Simulation summary

Formula & Space group & Functional & Electron effective mass [mₑ] \\
\hline
C$_{22}$H$_{12}$S$_2$ & P1, triclinic & r2SCAN+rVV10 & 4.90 \\